Calculated properties

gas-phase ion-pair formation e⁻ + CuCp(NH3) → Cu(NH3)⁺ + Cp⁻ + e⁻ by B2GP-PLYP-D3(BJ)//ωB97X-D3(BJ) (remark: not checked against measurements) => thermochemical reaction threshold ΔE(0 K) 7.28 eV
electron-impact ion-pair formation from gas-phase SiBr2I giving SiBr2⁺ and I⁻ by r²SCAN-D4//ωB97X-D3(BJ) (remark: not checked against measurements) => thermochemical reaction threshold ΔE(0 K) 7.71 eV